Calculated properties

Crystal, System, Method, Remark, Number of free charge carriers in the host bands per impurity atom
2H-MoS2 (P63/mmc) with Fe on 4.17% of the Mo sites (7.7×10²⁰ cm⁻³), "bulk layered crystal, periodic array of neutral dopants, at the undoped r2SCAN+rVV10 lattice, site symmetry mm2, no spin-orbit coupling", TASK on r²SCAN+rVV10 geometries, "not checked against measurements; another form is close in energy, and other methods may prefer it; one dopant per cell can't show mixed charge states", 0.00
γ-InSe (R3m) with Sn on 3.12% of the In sites (5.3×10²⁰ cm⁻³), "bulk layered crystal, periodic array of neutral dopants, site beside 3 Se and 1 In (in its layer's upper half, along z), at the undoped r2SCAN+rVV10 lattice, site symmetry m, no spin-orbit coupling", TASK on r²SCAN+rVV10 geometries, "not checked against measurements; another form is close in energy, and other methods may prefer it; one dopant per cell can't show mixed charge states", 0.00
2H-stacked MoTe₂ (P63/mmc) in which silicon substitutes for 2.08% of the tellurium atoms (impurity density 5.4×10²⁰ cm⁻³), "bulk layered structure, periodically repeated neutral impurities, r2SCAN+rVV10 lattice of the pure host, spin-orbit coupling not included", r²SCAN on r²SCAN+rVV10 geometries, not checked against measurements; one dopant per cell can't show mixed charge states, 0.00
GaN:Sc (P6₃mc) with [Sc] = 6.1×10²⁰ cm⁻³ (1.39% of Ga sites), "without spin-orbit coupling, periodic arrangement of neutral dopant atoms, undoped bulk r2SCAN cell dimensions", LAK on r²SCAN geometries, not checked against measurements, 0.00
"SiC (polytype 4H, P63mc) with 7.6×10²⁰ cm⁻³ of Zn impurities at 1.56% occupancy of the Si sublattice", "ordered array of neutral impurities on hexagonal (h) sites, 4 nearest-neighbor C, pure host's r2SCAN lattice, local symmetry 3m, spin-orbit coupling neglected", LAK on r²SCAN geometries, "not checked against measurements; another form is close in energy, and other methods may prefer it; one dopant per cell can't show mixed charge states", 0.00
"In-doped AlN (P63mc, 2.78% of Al sites substituted, 1.3×10²¹ cm⁻³)", "without spin-orbit coupling, periodic arrangement of neutral dopant atoms, undoped bulk r2SCAN cell dimensions", LAK on r²SCAN geometries, not checked against measurements, 0.00
InAs (F-43m) with F on 3.12% of the As sites (5.6×10²⁰ cm⁻³), "periodic array of neutral dopants, at the undoped r2SCAN+rVV10 lattice, site symmetry mm2, no spin-orbit coupling", LAK on r²SCAN geometries, not checked against measurements; one dopant per cell can't show mixed charge states, 0.00
"3C-SiC:Mg (F-43m, [Mg] = 3.0×10²¹ cm⁻³, 6.25% of C sites)", "non-SOC calculation, ordered array of charge-neutral dopants, undoped r2SCAN cell parameters, dopant point group 3m", r2SCAN, "not checked against measurements; another form is close in energy, and other methods may prefer it; one dopant per cell can't show mixed charge states", 0.00